Computed values

HSE06 hybrid DFT predicts that an oxygen self-interstitial (O_i) in baddeleyite-type HfO2 (charge +1, spin 1/2, about C1 symmetry, nucleus: Hf with 8 O at 2.08 to 2.28 Å, 2.17 Å from the atom with the most spin) has a site spin magnetisation (Voronoi-cell integration) of -0.013 electrons, a l = 1 component of the spin population in the atom's PAW sphere of -0.001 electrons and an integrated d spin density inside the atomic PAW sphere of -0.012 electrons.
RPBE//rev-vdW-DF2 gives the step in which adsorbed Ta(CH3)3Cl and adsorbed AlH(CH3)2Cl react to give adsorbed Ta(CH3)4Cl and adsorbed AlH(CH3)Cl on Al-terminated Al3Ta(110) (remark: this method puts whole depositions too far uphill) a ΔE_rxn (species adsorbed separately) of 0.95 eV.
r²SCAN+rVV10 predicts that a shorted capacitor of wurtzite Al0.67Sc0.33N (0001) on Ti-ended TiN(111) and under Al(111) (8 cation planes thick, ordered alloy with zigzag chains of the rarer cation, rock-salt TiN and fcc Al strained to fit the film, abrupt single-domain model, polarized away from the top interface, planes counted from the interface that the polarization points away from) (remark: not checked against measurements; the bottom electrode is strained by up to 5.6%; an electrode reconstructed) has a N(E_F) in cation plane 1 of 0.022 per eV per cation, a N(E_F) in cation plane 2 of 0.0023 per eV per cation, a N(E_F) in cation plane 3 of 0.00036 per eV per cation, a N(E_F) in cation plane 4 of 8.1e-05 per eV per cation, a N(E_F) in cation plane 5 of 0.00019 per eV per cation and a N(E_F) in cation plane 6 of 0.00088 per eV per cation.
ωB97M-V//ωB97X-D3(BJ) gives gaseous AlCl2(NMe3) (name: dichloro(trimethylamine)aluminium) (remark: not checked against measurements) a first vertical ionization energy of 6.84 eV, a first adiabatic ionization energy of 5.65 eV, a vertical electron affinity of 0.59 eV, an electron affinity (adiabatic) of 1.44 eV and a vertical electron detachment energy of the anion of 2.36 eV.
B2GP-PLYP-D3(BJ)//ωB97X-D3(BJ) predicts that the gas-phase ion-pair formation e⁻ + InBr3(NHMe2) → InBr3⁻ + HNMe2⁺ + e⁻ (remark: not checked against measurements) has a thermochemical threshold at 0 K of 7.25 eV.
r²SCAN+rVV10 predicts that HNMe2 adsorbed on bare Ni(111) (coverage 1.20 per nm², intact) has an E_def(surface) of 0.12 eV, an E_def(adsorbate) of 0.03 eV, an interaction energy between the distorted adsorbate and distorted surface of -1.48 eV and a nonlocal correlation contribution to the adsorption energy (dispersion) of -0.36 eV.
HSE06 (relaxed in HSE06) predicts that an O vacancy in amorphous In-Ga-Zn oxide (In:Ga:Zn = 5:1:6) (mean over sites, Fermi level at the conduction band minimum, against ½O2) (remark: a learned potential made the glass; not checked against measurements) has an E_f (q = +2) of 2.80 eV.
r²SCAN+rVV10 gives the etch step (*N)2(*NH)Si(OH) + HF(g) → (*N)2SiF(OH)···*NH2 (HF adding across the Si-N back bond (to *NH)) on NH2/NH-terminated β-Si3N4(0001) (6.0 NH2/nm², 6.0 NH/nm²) (1.50 nm² slab model) a vibrational zero-point correction to ΔE‡ with respect to the pre-reaction adsorption complex of 0.03 eV, a ZPE correction to the transition-state energy relative to the separated reactants of 0.11 eV, a ZPE correction to E_ads (before reaction) of 0.08 eV and a vibrational zero-point correction to the product energy with respect to the infinitely separated reactants of 0.15 eV.